UAuSn (space group P6₃/mmc, #194) by HSE06 => calculated band gap 0.0 eV [measured: band gap = 0 eV (CaIn2 type, metallic, no gap)]
Zn₂Cd₂SSeTe₂ (space group P-4, #81), 2 + 2 superlattice by PET-MAD-S 1.6+D3(BJ) (machine-learned potential) => formation energy -0.7 eV/atom